DFT results

gas-phase dissociation BMeBr → BMe + Br
functional: ωB97M-V//ωB97X-D3(BJ)
remark: not checked against measurements
bond dissociation energy at 0 K: 3.12 eV